{"compound": "gaseous RuO(NH2)2F2", "method": "ωB97X-D3(BJ)", "dipole moment [D]": 2.12}
{"compound": "amorphous InGaO_x (In/Ga = 1/2)", "system": "O atom (bonded to 2 In and 1 Ga at 1.82 to 2.15 Å), non-defective cell, melt-quench realization 6", "method": "HSE06 on r2SCAN geometries", "remark": "such values missed their lab check; a learned potential made the glass", "quadrupole coupling C_Q of ¹⁷O [MHz]": 5.42}
{"compound": "alpha-Ga₂O₃", "system": "substitutional Ni on the Ga site, charge state -1, 2 unpaired electrons, free-carrier scattering neglected, defect concentration 1 × 10²⁰ cm⁻³, directionally averaged", "method": "HSE06 (partly with r2SCAN force constants) + T-matrix and Boltzmann transport", "remark": "the same calculation in r2SCAN missed its lab check on dopants that give free carriers; the defect's scattering is probably a little low; leaves out scattering by the defect's spin or reorientation", "lattice thermal conductivity at 300 K (free paths limited by boundaries to 20 nm) [W/(m K)]": 5.61, "lattice thermal conductivity at 300 K (free paths limited by boundaries to 100 nm) [W/(m K)]": 8.52, "lattice thermal conductivity at 300 K (free paths limited by boundaries to 1000 nm) [W/(m K)]": 12.3}
{"compound": "initially bare rutile GeO2(110), after adsorbing 5.6 HF per nm²", "system": "reaction HF(g) → HF(surface, split or whole), 1.07 nm² cell", "method": "(RPA+rSE)@PBEsol//r2SCAN+rVV10", "remark": "not checked against measurements; sensitive to the slab's thickness", "mean reaction energy (from zero up to this coverage) [eV]": -1.53}
{"compound": "SiH₃SiHSiH₃ on iPr-amd-precovered Co/Si-terminated CoSi(100) (1.3 iPr-amd/nm²)", "system": "1.56 nm² cell, iPr-amd: N,N'-diisopropylacetamidinate", "method": "rev-vdW-DF2", "shortest bond from adsorbate Si to surface Co [Å]": 2.29, "shortest bond from adsorbate Si to surface Si [Å]": 2.40, "shortest bond from adsorbate H to surface Co [Å]": 1.52, "longest Si-H bond length within the adsorbate [Å]": 1.88, "longest Si-Si bond length within the adsorbate [Å]": 2.56}
{"compound": "amorphous InZnO_x (In/Zn = 1/3)", "system": "O atom (bonded to 4 Zn; 3.56 Å from the defect) at interstitial H (charge -1; as a hydroxyl; nearest metals Zn at 2.5 Å, In at 2.5 Å, Zn at 2.6 Å, In at 2.7 Å and Zn at 2.7 Å)", "method": "r²SCAN", "remark": "not checked against measurements; a learned potential made the glass; it may ionize in a larger cell; metals trap two of the electrons, and in HSE06 such forms are almost never as stable as charge +1; without the cell's charged background, about 0.2 eV higher per unit of positive charge; with the core hole its sign may differ", "initial-state O 1s binding-energy shift (relative to its element's mean in the defect-free film) [eV]": -0.24, "initial-state O 1s binding-energy shift (relative to the same atom without the defect) [eV]": -0.06}
{"compound": "O interstitial near the m-HfO₂(001)/a-SiO₂ interface", "system": "5.2 Å into amorphous SiO₂ from interface 2, bonded to 1 O + 2 Si at charge +1 and to 2 Si at charge -2", "method": "HISS", "remark": "one site in one model; the same calculation in HSE06 missed its lab check", "transition level above valence band of monoclinic HfO2 (+1/0) [eV]": 0.35}
{"compound": "individual Cr atom on the (111) surface of Rh", "method": "RPBE", "remark": "the same calculation in r2SCAN+rVV10 missed its lab check on barriers; functionals disagree on its spin", "hopping diffusion barrier in the easiest direction [eV]": 0.115}
{"compound": "unmodified cobalt (0001)", "system": "ordered monolayer of the alkyne C12H5F17 (R-C≡CH → RCC* + ½ H2, R = 1H,1H,2H,2H-perfluorodecyl), areal density 3.81 nm⁻², 2-molecule supercell", "method": "BEEF-vdW on rev-vdW-DF2 geometries", "remark": "not checked against measurements; uncertain by about 0.2 μB", "change in the ferromagnetic slab's spin moment on coating [μB per molecule]": -1.2}
{"compound": "wurtzite BeO", "system": "pair made of a missing Be atom and substitutional B on the Be site, lowest-energy configuration for each charge state", "method": "DD-r2SCAN", "remark": "not checked against measurements", "relaxation volume (charge 0) [Å³]": 0.0, "slope of the formation energy with tensile biaxial strain in the (001) plane (charge 0) [meV/%]": -38, "slope of the formation energy with tensile strain under uniaxial stress along [100] (charge 0, minimum over orientations) [meV/%]": -16, "slope of the formation energy with tensile strain under uniaxial stress along [100] (charge 0, maximum over orientations) [meV/%]": -13}
{"compound": "unmodified gold (111)", "system": "ordered monolayer of the sulfonic acid C6H6O3S (R-SO3H → RSO3* + ½ H2, R = phenyl), areal density 3.92 nm⁻², 2-molecule supercell", "method": "optB88-vdW on rev-vdW-DF2 geometries", "remark": "not checked against measurements; noisy by about 0.05 eV; without the herringbone reconstruction", "work function of the uncoated surface [eV]": 5.51}
{"compound": "CuCl₂(001) slab", "system": "reaction Cu* + 2 Cl* + PEt3(g) → Cu vacancy + CuCl2(PEt3)(g) at a top Cu atom (originally bonded to 4 Cl), 1.67 nm² supercell", "method": "HSE06-D3(BJ)//r2SCAN+rVV10", "remark": "not checked against measurements; a lower magnetic state may exist; its electronic state is in doubt", "overall reaction energy per atom removed [eV]": 1.66}
{"compound": "glassy InGaZnO₄", "system": "Zn atom (bonded to 4 O; 3.39 Å from the defect) at an O vacancy with one H 3.5 Å away (charge -1; as H on metal; the missing O was bonded to 3 In and 1 Zn; the metals nearest to the vacant site are Zn at 1.5 Å, Zn at 1.7 Å, Zn at 1.8 Å, Zn at 2.4 Å and Zn at 3.2 Å)", "method": "LAK on r2SCAN geometries", "remark": "such values missed their lab check; a learned potential made the glass; metals trap two of the electrons, and in HSE06 such forms are almost never as stable as charge +1; includes a lasting rearrangement of the glass", "quadrupole coupling C_Q of ⁶⁷Zn [MHz]": -19.6}
{"compound": "near-interfacial V_O in an amorphous HfO₂/Al₂O₃ bilayer, both layers amorphous", "system": "0.9 Å deep in a-Al₂O₃, measured from interface 1", "method": "HISS", "remark": "one site in one model; shallow levels aren't counted; a lower structure may be missing", "stable charge with the Fermi level at the VBM of amorphous HfO2 [e]": 2, "stable charge with the Fermi level at the CBM of amorphous HfO2 [e]": 0.00}
{"compound": "the gas-phase protolysis Sn(CH3)4 + CH3SH → Sn(CH3S)(CH3)3 + CH4", "method": "ωB97M-V//ωB97X-D3(BJ)", "Eckart tunneling factor at the highest transition state (100 °C)": 5, "Eckart tunneling factor at the highest transition state (200 °C)": 2.4, "Eckart tunneling factor at the highest transition state (300 °C)": 1.8, "Eckart tunneling factor at the highest transition state (400 °C)": 1.5}
{"compound": "ZnF2(101)", "system": "reaction ZnCl* + F* → Zn vacancy + ZnFCl(g) at a top Zn atom (originally bonded to 5 F), 1.32 nm² cell", "method": "RPBE//r2SCAN+rVV10", "remark": "not checked against measurements", "desorption energy of the etch product [eV]": 1.67}
{"compound": "OsSi", "space_group": "Pm3̄m", "system": "free-standing [111] nanowire (d = 0.44 nm), 6 atoms per unit cell, composition Os₃Si₃", "method": "RPBE on rescaled r2SCAN geometries", "remark": "not checked against measurements", "excess energy over the bulk crystal (0 K) [eV/atom]": 1.644, "excess energy per nominal surface area (0 K) [J/m²]": 2.22}
{"compound": "NH₂/NH-terminated β-Si₃N₄(101̄0) (4.5 NH₂/nm², 4.5 NH/nm²)", "system": "etch step (*N)2SiF2 + HCl(g) → (*N)SiClF2 + *NH (HCl breaking the Si-N back bond; once the site has reacted with 1 HF), cell area 1.32 nm²", "method": "r2SCAN+rVV10", "remark": "the saddle covers only a later part of the step", "calculated gap of the thin slab with its surface states (at the transition state) [eV]": 3.37}
{"compound": "Zn at the Σ5 (310)[001] symmetric tilt grain boundary in bcc Mo", "system": "substituting for Mo, 1.27 solute atoms per nm²", "method": "LAK + Landauer transport", "remark": "the same calculation in r2SCAN missed its lab check on pure metals' clean boundaries; may not be converged", "specific resistance added to the clean boundary's [fΩ m²]": 0.163, "specific resistance [fΩ m²]": 0.866, "mean electron reflection probability [%]": 50.6, "Landauer conductance per area [×10¹⁵ S/m²]": 0.5842}
{"compound": "cubic O₃Sc₂", "system": "pair made of an interstitial H atom and substitutional Al on the Sc site, lowest-energy configuration for each charge state", "method": "HSE", "remark": "not checked against measurements", "change in formation energy at a hydrostatic volume change of -1.5% (charge +1, Fermi level at the valence band top) [meV]": -101, "change in formation energy at a hydrostatic volume change of +1.5% (charge +1, Fermi level at the valence band top) [meV]": 94, "change in formation energy at -2% biaxial strain in the (001) plane in the most favourable orientation (charge +1, Fermi level at the valence band top) [meV]": -164, "change in formation energy at +2% biaxial strain in the (001) plane in the most favourable orientation (charge +1, Fermi level at the valence band top) [meV]": 185, "change in formation energy at -1% strain under uniaxial stress along [110] in the most favourable orientation (charge +1, Fermi level at the valence band top) [meV]": -32, "change in formation energy at +1% strain under uniaxial stress along [110] in the most favourable orientation (charge +1, Fermi level at the valence band top) [meV]": 18}
{"compound": "vapor-phase ligand metathesis of TaF₅ with GeH₄ giving TaHF₄ and GeH₃F", "method": "ωB97X-D3(BJ)", "reaction entropy at 298 K and 1 bar [J/(mol K)]": 24.8, "zero-point contribution to the reaction enthalpy [kJ/mol]": 2.5}
{"compound": "gaseous YCp2(SiH3)", "system": "name: bis(cyclopentadienyl)(silyl)yttrium", "method": "G0W0@ωB97X-D3(BJ)//ωB97X-D3(BJ)", "remark": "not checked against measurements", "binding energy of occupied level 13 (counted from the highest, with levels of like energy grouped) [eV]": 26.9, "binding energy of occupied level 14 (counted from the highest, with levels of like energy grouped) [eV]": 31.8}
{"compound": "amorphous mixed oxide of indium, gallium and zinc in the atomic proportions 3:1:2", "system": "hydroxyl's O at interstitial H (charge -1; with two electrons trapped on metals)", "method": "HSE06 ΔSCF on r2SCAN geometries", "remark": "a learned potential made the glass; most sites may ionize in a larger cell; some sites aren't minima in HSE06; some sites include a lasting rearrangement of the glass; most sites are probably less stable than at charge +1", "scatter (1σ) of the core-level O 1s binding-energy shift (over 28 sites) [eV]": 0.48}
{"compound": "monoclinic HfO₂", "system": "pair made of an O self-interstitial and substitutional Ti on the Hf site, charge +1, C1 symmetry, atom: the defect's O, with 1 O and 3 Hf as neighbours", "method": "r²SCAN", "single-atom (Einstein) wavenumber (stiffest axis, with all other atoms held) [cm-1]": 676, "single-atom (Einstein) wavenumber (middle axis, with all other atoms held) [cm-1]": 508, "single-atom (Einstein) wavenumber (softest axis, with all other atoms held) [cm-1]": 296}